r²SCAN predicts that the complex formed by oxygen on the arsenic site and the arsenic vacancy in zinc-blende gallium arsenide (F4̄3m) (total magnetic moment 1 μB for q = -1 and 0 μB for q = -2, metastable configuration at q = -1) (remark: one charge is never the lowest (negative U); the same atoms are lower as another defect; one vibration describes it poorly; the carrier changes its orbital on the way; such barriers missed their lab check, and real ones can be far lower) has a ΔEb for electron capture, q = -1 (classical, from potential energy curves along the configuration coordinate) of 0.07 eV, a Marcus barrier for conduction-band electron capture by the -1 charge state of 0.05 eV and a non-radiative hole-capture barrier by Marcus theory, starting from charge state -2 of 0.11 eV.
r²SCAN gives an O atom (bonded to 2 In, 1 Ga and 1 Zn; 3.55 Å from the defect) at interstitial H (charge -1; as a hydroxyl; nearest metals In at 2.5 Å, In at 2.6 Å, In at 2.7 Å, In at 2.7 Å and In at 3.0 Å) in amorphous In-Ga-Zn oxide (In:Ga:Zn = 10:1:1) (remark: such values missed their lab check; a learned potential made the glass; it may ionize in a larger cell; metals trap two of the electrons, and in HSE06 such forms are almost never as stable as charge +1; includes a lasting rearrangement of the glass) a ¹⁷O quadrupole coupling C_Q (eQV_zz/h) of 2.17 MHz and an asymmetry ηQ of the quadrupole coupling tensor of 0.76.